DFT results

Compound	Symmetry	Case	Functional	Remark	Formation energy per atom [eV/atom]
KBBF (Be<sub>2</sub>KBO<sub>3</sub>F<sub>2</sub>)	-	-	PBE	-	-2.9
trigonal Sn<sub>3</sub>La<sub>2</sub>SrO<sub>9</sub>	P-3m1, trigonal	-	SevenNet-0 (machine-learned potential)	-	-2.2
tetragonal In<sub>2</sub>Pb<sub>3</sub>O<sub>6</sub>	I4/mmm, tetragonal	-	SevenNet-l3i5 (machine-learned potential)	-	-1.1
PbRuO2S	P4/mmm	-	MACE-MPA-0 (machine-learned potential)	-	-0.6
cubic RuAl<sub>2</sub>	Fm-3m, cubic	-	PET-OMat-S (machine-learned potential)	-	-0.3
hexagonal Bi<sub>3</sub>Zr<sub>5</sub>Sb	P6<sub>3</sub>/mcm, hexagonal	-	PBE	-	-0.4
Cr<sub>2</sub>Te<sub>2</sub>P	-	2D sheet	PET-OMat-S (machine-learned potential)	not the ground state	-0.2
hexagonal NiPdSi	P-62m, hexagonal	-	PBEsol	-	-0.7